At the PBE level, Au9HgSn2 (space group C2) shows a shortest interatomic distance d_min of 2.906 angstrom. At the PBE level, HgZn3S4 (space group Cm) shows a shortest interatomic distance d_min of 2.340 angstrom. At the PBE level, BaNi2As2 (space group C2/m) shows a shortest interatomic distance d_min of 2.351 angstrom. At the PBEsol level, pyrite-type nickel disulfide (remark: doubtful) shows a shortest interatomic distance d_min of 2.098 angstrom.